Computed values

formula & symmetry & system & method & ionization energy [eV] & expt. \\
\hline
ZnSiPAs (11-20) & R3m & 3.9 Å film & DFT (PBEsol) & 4.90 & - \\
sphalerite-type cadmium telluride (1 1 0) & - & 7.0 Å film & DFT (PBE) & 5.29 & ionisation energy 5.78 eV ((110) face, photothreshold) \\
HgS & - & (110) film, about 10 Å thick, with Se for the outermost S & HSE06@PBE & 5.77 & - \\
BNbO4 (1 1 0) & I4_1/amd & 6.6 Å film & DFT (PBE) & 7.91 & - \\